Simulation summary

| Formula | Space group | Case | Theory | Remark | Result |
|---|---|---|---|---|---|
| cubic Li3AgF4 | No. 221 | - | DFT-r2SCAN | doubtful | hole effective mass (harmonic mean over directions) 1.088 m₀ |
| triclinic KMgCuS2 | No. 2 | sulfur-site arsenic, 1/12 substitution | DFT-HSE06 | - | calculated largest energy gap near the Fermi level 1.846 eV; calculated HOMO-LUMO gap 1.183 eV; total spin moment m_s of the cell 1 μB; largest on-site spin moment 0.219 μB |
| FrCuO | Cmcm | - | DFT-HSE06 | - | calculated band gap 2.08 eV |
| SrZrPI | R3m | - | DFT-r2SCAN | - | formation energy from the elements -1.25 eV per atom |
| monoclinic SbSe2 | No. 12 | - | HSE12 | - | calculated minimum direct band gap 1.621 eV |
| Y4Zr3O12 | P-1 | Ta substituting for Zr (site 2 of 2), 1 in 6 | DFT-PBEsol | - | total spin moment m_s of the cell 1 μB; largest on-site spin moment 0.255 μB |
| tetragonal ScZn2Ga2 | No. 139 | - | MACE-MPA-0 (machine-learned potential) | - | elastic constant C44 40.37 GPa; Poisson's ratio from the Hill-averaged bulk and shear moduli 0.296; polycrystalline longitudinal elastic wave velocity v_l 4.552 km s⁻¹; polycrystalline transverse sound velocity 2.451 km s⁻¹; Debye temperature from elastic constants 314.2 K |
| RuNi4Al5 | P4/m | - | DFT-PBEsol | without LO-TO splitting | highest phonon wavenumber at q = 0 (without LO–TO splitting) 395 cm^-1 |